Simulation summary

We ran r²SCAN on trigonal Ca₃Pt₉GeB₂ (#164) and found that its interband ε2 (3 eV) is 10 and its interband ε2 (5 eV) is 5.6.